Task: estimate the DFT-r2SCAN result for tetragonal Ti₃Rh₂Pd (P4/mmm).
Answer: near-Fermi-level density of states (DOS, window half-width ≈ 0.2 eV) 1.252 states/eV per atom